Computed values

Crystal  Symmetry  System  Functional  Remark  Result
MnCo4Tl2In  Pmmm  -  DFT (PBEsol)  -  G_VRH 54.77 GPa; Young's modulus (Voigt–Reuss–Hill average) 146.3 GPa; largest on-site spin moment 3.193 μB; Hill-averaged Poisson ratio 0.336; polycrystalline P-wave velocity 4.324 km s⁻¹; isotropic aggregate V_S 2.150 km s⁻¹
Ga2ZnMgSr  I-4m2, no. 119  at a pressure of 1 GPa  WC  -  computed band gap 0.0 eV
Sc2GaAlN4  P4/mmm  -  DFT (PBEsol)  doubtful  direction-averaged optical dielectric constant 11.22; static refractive index n(0) averaged over directions 3.350
La2IrAg  P21/m  -  BEEF-vdW  -  cell volume per atom 28 Å3/atom
RbClF  I4/mmm, no. 139  -  HSE06 hybrid DFT  -  computed minimum direct band gap 4.636 eV
V6N  P-31m, no. 162  with the lattice vectors of Ti6N  r2SCAN meta-GGA  -  computed band gap 0.0 eV
CoAsS  Pmn21  -  DFT-LDA  -  softest optical mode frequency at q = 0 (negative if unstable) 162.0 cm-1
Ag2RbCl3  Immm, no. 71  -  DFT (PBEsol)  without LO-TO splitting  highest Γ-point phonon frequency 234 cm-1